Computed values

Q: What does r2SCAN+rVV10 give for B1 ScSb?
A: The Im ε_inter at ħω = 0.5 eV is 4.3, the Im ε_inter at ħω = 0.75 eV is 3.9, the Im ε_inter at ħω = 1 eV is 14, the Im ε_inter at ħω = 1.25 eV is 17, the Im ε_inter at ħω = 1.5 eV is 17 and the Im ε_inter at ħω = 2 eV is 16.

Q: What does DFT-r2SCAN give for LiRuO₂ (#58)?
A: The Im ε_inter at ħω = 0.5 eV is 18, the Im ε_inter at ħω = 0.75 eV is 18, the Im ε_inter at ħω = 1 eV is 8.6, the Im ε_inter at ħω = 1.25 eV is 6.0, the Im ε_inter at ħω = 1.5 eV is 7.0 and the Im ε_inter at ħω = 2 eV is 9.6.

Task: estimate the DFT-r2SCAN result for Y3Pt8Ag (R3m).
Answer: Im ε_inter at ħω = 3 eV 12 and Im ε_inter at ħω = 5 eV 6.7

Task: estimate the DFT-r2SCAN result for Ti₆Ta₂Mo (#147).
Answer: Im ε_inter at ħω = 3 eV 19 and Im ε_inter at ħω = 5 eV 11

Q: What does DFT-r2SCAN give for Rh3IrAl4 (Pmmm)?
A: The Im ε_inter at ħω = 0.5 eV is 18, the Im ε_inter at ħω = 0.75 eV is 22, the Im ε_inter at ħω = 1 eV is 23, the Im ε_inter at ħω = 1.25 eV is 22, the Im ε_inter at ħω = 1.5 eV is 18 and the Im ε_inter at ħω = 2 eV is 14.

Q: What does DFT-r2SCAN give for YFeSb₂ (#129)?
A: The Im ε_inter at ħω = 0.5 eV is 34, the Im ε_inter at ħω = 0.75 eV is 29, the Im ε_inter at ħω = 1 eV is 22, the Im ε_inter at ħω = 1.25 eV is 20, the Im ε_inter at ħω = 1.5 eV is 17 and the Im ε_inter at ħω = 2 eV is 14.

Q: What does DFT-r2SCAN give for K₃Au₅Tl (#74)?
A: The Im ε_inter at ħω = 0.5 eV is 25, the Im ε_inter at ħω = 0.75 eV is 20, the Im ε_inter at ħω = 1 eV is 24, the Im ε_inter at ħω = 1.25 eV is 26, the Im ε_inter at ħω = 1.5 eV is 20 and the Im ε_inter at ħω = 2 eV is 16.

Task: estimate the DFT-r2SCAN result for BaCa2La (R3m).
Answer: Im ε_inter at ħω = 3 eV 4.2 and Im ε_inter at ħω = 5 eV 2.2

Q: What does DFT-r2SCAN give for HfPt₈ (#139)?
A: The Im ε_inter at ħω = 3 eV is 18 and the Im ε_inter at ħω = 5 eV is 7.7.

Task: estimate the DFT-r2SCAN result for Ba₂LaAg₂TaO₈ (#123).
Answer: Im ε_inter at ħω = 3 eV 0.60 and Im ε_inter at ħω = 5 eV 2.3

Task: estimate the DFT-r2SCAN result for La₄CoSnBi (#63).
Answer: Im ε_inter at ħω = 0.5 eV 41, Im ε_inter at ħω = 0.75 eV 23, Im ε_inter at ħω = 1 eV 19, Im ε_inter at ħω = 1.25 eV 18, Im ε_inter at ħω = 1.5 eV 19 and Im ε_inter at ħω = 2 eV 16

Task: estimate the DFT-r2SCAN result for Mg₂Ag₂Ga (#12).
Answer: Im ε_inter at ħω = 0.5 eV 94, Im ε_inter at ħω = 0.75 eV 61, Im ε_inter at ħω = 1 eV 43, Im ε_inter at ħω = 1.25 eV 35, Im ε_inter at ħω = 1.5 eV 26 and Im ε_inter at ħω = 2 eV 23

Task: estimate the DFT-r2SCAN result for Ca2LaZn6 (P6/mmm).
Answer: Im ε_inter at ħω = 3 eV 3.8 and Im ε_inter at ħω = 5 eV 7.0

Task: estimate the DFT-r2SCAN result for Sr₃Cu₂Sn₄ (#12).
Answer: Im ε_inter at ħω = 3 eV 11 and Im ε_inter at ħω = 5 eV 6.0

Q: What does DFT-r2SCAN give for LaAu₂Zn₄ (#65)?
A: The Im ε_inter at ħω = 3 eV is 10 and the Im ε_inter at ħω = 5 eV is 5.3.

Task: estimate the DFT-r2SCAN result for Sc4In3Ge (Pmm2).
Answer: Im ε_inter at ħω = 0.5 eV 52, Im ε_inter at ħω = 0.75 eV 23, Im ε_inter at ħω = 1 eV 19, Im ε_inter at ħω = 1.25 eV 18, Im ε_inter at ħω = 1.5 eV 16 and Im ε_inter at ħω = 2 eV 15

Task: estimate the DFT-r2SCAN result for Mg₂ScNb₃N₆ (#12).
Answer: Im ε_inter at ħω = 0.5 eV 19, Im ε_inter at ħω = 0.75 eV 10, Im ε_inter at ħω = 1 eV 17, Im ε_inter at ħω = 1.25 eV 16, Im ε_inter at ħω = 1.5 eV 7.2 and Im ε_inter at ħω = 2 eV 2.5

Q: What does r2SCAN+rVV10 give for La₂NiP (#63)?
A: The Im ε_inter at ħω = 3 eV is 9.7 and the Im ε_inter at ħω = 5 eV is 5.9.

Task: estimate the DFT-r2SCAN result for Sc₃PdCu₂Al₃ (#189).
Answer: Im ε_inter at ħω = 0.5 eV 31, Im ε_inter at ħω = 0.75 eV 43, Im ε_inter at ħω = 1 eV 30, Im ε_inter at ħω = 1.25 eV 25, Im ε_inter at ħω = 1.5 eV 29 and Im ε_inter at ħω = 2 eV 19

Q: What does DFT-r2SCAN give for ScZrAl2 (Pmmm)?
A: The Im ε_inter at ħω = 3 eV is 14 and the Im ε_inter at ħω = 5 eV is 9.0.

Q: What does DFT-r2SCAN give for Pt₂Cu₃Au₃ (#71)?
A: The Im ε_inter at ħω = 0.5 eV is 74, the Im ε_inter at ħω = 0.75 eV is 36, the Im ε_inter at ħω = 1 eV is 26, the Im ε_inter at ħω = 1.25 eV is 24, the Im ε_inter at ħω = 1.5 eV is 21 and the Im ε_inter at ħω = 2 eV is 16.

Task: estimate the DFT-r2SCAN result for La₃Ir₂PtZn₃ (#189).
Answer: Im ε_inter at ħω = 3 eV 14 and Im ε_inter at ħω = 5 eV 8.2

Task: estimate the DFT-r2SCAN result for Nb₅Cr₄Ru (#123).
Answer: Im ε_inter at ħω = 3 eV 26 and Im ε_inter at ħω = 5 eV 18

Task: estimate the DFT-r2SCAN result for Y₂In₃ (#43).
Answer: Im ε_inter at ħω = 3 eV 15 and Im ε_inter at ħω = 5 eV 8.0